AFQMC run on NaLiO2 (space group P-6m2) finished: atomisation energy per atom = 3.256 eV/atom
SevenNet-l3i5 (machine-learned potential) run on CdZn4Se4Te (space group R3m), -1.6% biaxial strain in the (11-20) plane finished: cell volume per atom = 25.4 Å^3/atom
GGA-PBEsol run on MgTiRhIn (space group F-43m) finished: C44 = 71.03 GPa, ν (Hill average) = 0.364, polycrystalline longitudinal elastic wave velocity vl = 4.981 km/s, isotropic aggregate VS = 2.304 km/s, ΘD (elastic) = 304.6 K
r2SCAN+SOC run on Au3GeS4 (space group I-42m) finished: E_f = -0.04 eV/atom
GW (G0W0@r2SCAN) run on ZrSn2S3Se3 (space group P3m1), with the lattice vectors of ZrPt2S3Se3 finished: calculated band gap = 0.64 eV
r2SCAN meta-GGA run on iron arsenic sulfide (space group P21/c), 1.5 GPa finished: Voigt–Reuss–Hill shear modulus = 132.9 GPa, E_VRH = 312.6 GPa, ν (Hill average) = 0.176, polycrystalline longitudinal elastic wave velocity vl = 7.267 km/s, isotropic aggregate VS = 4.558 km/s
GFN1-xTB (tight binding) run on Cu2ZnI2Cl2 (space group Cmm2) finished: polycrystalline longitudinal elastic wave velocity vl = 3.289 km/s, isotropic aggregate VS = 1.660 km/s, ΘD (elastic) = 182.8 K
GGA-PBEsol run on BaSr3S4 (space group P4/mmm) finished: hole effective mass mh* harmonically averaged over directions = 0.501 m₀, Voigt–Reuss–Hill shear modulus = 31.51 GPa, E_VRH = 78.39 GPa, C11 = 90.33 GPa, C12 = 44.33 GPa
SevenNet-l3i5+D3(BJ) (machine-learned potential) run on Ba2PbF6 (space group Immm), +1.6% equibiaxial strain in (010) (remark: without LO-TO splitting) finished: maximum zone-center phonon frequency (no LO-TO splitting) = 301 cm⁻¹
r2SCAN meta-GGA run on MoFe4 (space group I4/m) (remark: doubtful) finished: lowest optical-branch frequency at the BZ center (negative for an imaginary mode) = 191.4 cm⁻¹
PET-OMAD-S (machine-learned potential) run on MgSrRh4 (space group F-43m) finished: lowest optical-branch frequency at the BZ center (negative for an imaginary mode) = 54.01 cm⁻¹
GGA-PBEsol run on NiGaSn (space group F-43m) finished: E_f = -0.30 eV/atom
GGA-PBEsol run on RhAlCu6 (space group P4/mmm) (remark: doubtful) finished: average DOS within approximately ±0.2 eV of the Fermi level = 0.283 states/eV per atom
r2SCAN meta-GGA run on Co3Pt6CuNi2 (space group C2/m) finished: Cu–neighbour distance averaged over the 12 closest atoms = 2.674 Å, Ni–neighbour distance averaged over the 12 closest atoms = 2.671 Å
HSEsol run on Mo3Ir (space group Pm-3n), at 2.5 GPa finished: cell volume per atom = 14.7 Å^3/atom
r2SCAN meta-GGA run on Al5As2Sb3 (space group I-4m2), -1% biaxial strain in the (001) plane finished: E_strained − E_unstrained = 1.688 meV per atom, mean biaxial stress (tension positive) = -1.022 GPa
PET-OMat-S (machine-learned potential) run on TiNb4 (space group R-3m) (remark: without LO-TO splitting) finished: maximum zone-center phonon frequency (no LO-TO splitting) = 188 cm⁻¹
HSE06 hybrid DFT run on Mg2Y (space group P6/mmm) finished: calculated band gap = 0.00 eV
HSE06 hybrid DFT run on CN (space group Pnnm), ε_[010] = +0.5%, uniaxial finished: lowest optical-branch frequency at the BZ center (negative for an imaginary mode) = 301.5 cm⁻¹
r2SCAN meta-GGA run on NbIrGe (space group P-6m2) finished: average DOS within approximately ±0.2 eV of the Fermi level = 0.268 states/eV per atom, Fermi-surface average of vF = 4.599 10⁵ m/s, unscreened plasma energy averaged over polarisation directions = 3.571 eV, Drude ħω_p (ab-plane component) = 3.809 eV, free-carrier plasma energy in the c direction = 3.039 eV, ⟨ρλ⟩ (orientational average) = 23.27 10⁻¹⁶ Ω m²
r2SCAN+SOC run on ScFeO3 (space group Amm2) (remark: not the ground state) finished: magnetic moment per atom = 1.00 Bohr magnetons per atom
MACE-MPA-0 (machine-learned potential) run on TbMn2B2 (space group I4/mmm) (remark: not the ground state) finished: cell volume per atom = 12.2 Å^3/atom
MACE-MPA-0 (machine-learned potential) run on Ir2Ni4In2BC (space group I4/mmm) finished: cell volume per atom = 12.7 Å^3/atom
rVV10 run on LaGaAl (space group P63/mmc) finished: average DOS within approximately ±0.2 eV of the Fermi level = 0.608 states/eV per atom
r2SCAN+SOC run on Mg6Ga3Si2Ge (space group C2), -2.4% equibiaxial strain in (001) finished: average DOS within approximately ±0.4 eV of the Fermi level = 0.176 states/eV per atom, E_strained − E_unstrained = 10.54 meV per atom, mean biaxial stress (tension positive) = -3.597 GPa
HSE06 hybrid DFT run on InGa5Sb6 (space group R3), +1% equibiaxial strain in (0001) finished: calculated band gap = 0.40 eV
HSE06 hybrid DFT run on MgAg2SiSe4 (space group I-42m) finished: calculated band gap = 1.78 eV
optB88-vdW run on Ca2Fe2OS2F2 (space group I4/mmm) finished: magnetic moment per atom = 0.81 Bohr magnetons per atom
HSE06 hybrid DFT run on cesium zirconium chloride (space group P-3m1), ε_[1-100] = +1.5%, uniaxial finished: lattice parameter a = 7.491 Å, unit-cell edge length c = 6.217 Å, ρ = 3.163 g/cm3, avg. NN distance rNN = 2.745 Å, shortest Zr–neighbor distance in the first coordination shell = 2.471 Å, maximum first-shell Zr–neighbour separation r_max = 2.475 Å [measured: unstrained Cs2ZrCl6 (cubic, Fm-3m): density = 3.33 g/cm³]
HSE06 hybrid DFT run on IrPt2 (space group Immm) finished: average DOS within approximately ±0.2 eV of the Fermi level = 1.049 states/eV per atom, Fermi-surface average of vF = 4.770 10⁵ m/s
GGA-PBEsol run on VIr3 (space group Pm-3m) finished: electron-phonon coupling constant λ = 0.276, electronic mean free path at T = 300 K = 10.60 nm
GGA-PBEsol run on SnCdS2 (space group P-3m1) finished: C44 = 27.11 GPa, ν (Hill average) = 0.331, polycrystalline longitudinal elastic wave velocity vl = 4.348 km/s, isotropic aggregate VS = 2.183 km/s, ΘD (elastic) = 259.8 K